Crystal  Space group  Functional  Formation energy [eV atom⁻¹]
Sc-Co-Ru compound Sc2Co3Ru  R-3m  r2SCAN meta-GGA  -0.32